DFT results

titanium tantalum antimonide (Ti5TaSb2) (space group P-4m2, tetragonal) by PET-OMat-S (machine-learned potential) (remark: without LO-TO splitting) => highest zone-center phonon 295 cm-1
Hg4Zn3Se2Te5 (space group R3m) by PET-OMat-S (machine-learned potential) (remark: without LO-TO splitting) => highest zone-center phonon 200 cm-1